Calculated properties

gaseous Pt(MeCp)Me, name: methyl(methylcyclopentadienyl)platinum by r²SCAN-D4//ωB97X-D3(BJ) (remark: not checked against measurements; a ground state's spin is unsure) → vertical ionization energy 7.24 eV, ionization energy (adiabatic) 6.74 eV, E(neutral) − E(anion) with both at the neutral equilibrium geometry 0.91 eV, electron affinity (adiabatic, anion rearranged) 1.52 eV
gaseous HfEt, name: ethylhafnium by PBE0-D3(BJ)//ωB97X-D3(BJ) (remark: not checked against measurements) → vertical ionization energy 6.25 eV, AIE (cation rearranges) 6.19 eV
gaseous H2S, name: hydrogen sulfide by ωB97M-V//ωB97X-D3(BJ) → vertical ionization energy 10.41 eV
gaseous FeO, name: iron monoxide by r²SCAN-D4//ωB97X-D3(BJ) (remark: the double hybrid and the other functionals disagree) → vertical ionization energy 8.70 eV, ionization energy (adiabatic) 8.70 eV
gaseous IrO2Cl, name: chlorodioxoiridium by r²SCAN-D4//ωB97X-D3(BJ) (remark: not checked against measurements; the double hybrid and the other functionals disagree) → vertical ionization energy 10.25 eV
gaseous GeCl2(OtBu), name: (tert-butoxo)dichlorogermanium by ωB97M-V//ωB97X-D3(BJ) (remark: not checked against measurements) → vertical ionization energy 8.90 eV, E(neutral) − E(anion) with both at the neutral equilibrium geometry 2.40 eV, EA_ad 3.48 eV, vertical detachment energy of the anion 4.31 eV
gaseous RuCpEt(CO), name: carbonyl(cyclopentadienyl)(ethyl)ruthenium by r²SCAN-D4//ωB97X-D3(BJ) (remark: not checked against measurements) → vertical ionization energy 7.46 eV, ionization energy (adiabatic) 7.03 eV, electron affinity (adiabatic, anion rearranged) 0.79 eV, vertical detachment energy of the rearranged anion 1.72 eV
gaseous MoCl3Br, name: bromotrichloromolybdenum by CCSD(T)//ωB97X-D3(BJ) (remark: not checked against measurements) → vertical ionization energy 8.73 eV, ionization energy (adiabatic) 8.67 eV, E(neutral) − E(anion) with both at the neutral equilibrium geometry 2.04 eV, EA_ad 2.84 eV, vertical detachment energy of the anion 3.48 eV